| formula | system | method | remark | average length of the bonds undergoing the stretching vibration [Å] | bond-projected interatomic force constant in Cartesian coordinates [eV/Å²] |
|---|---|---|---|---|---|
| α-cristobalite SiO2(101) with 4.9 single silanols per nm² | band of the symmetric Hf-O stretch of O bonded to two Hf (mixed with the symmetric Hf-O stretch of OH bonded to two Hf; one mode per cell) at the reacting site after the step Hf-O-H* + HfCl4 → Hf-O-HfCl3* + HCl (earlier: HfCl4 binds at O-H and loses Cl as HCl, then H2O replaces the grafted group's Cl with OH, releasing HCl (three times)), 1.6 nm² cell | r2SCAN+rVV10 | the product may have lower forms | 1.956 | 17.5 |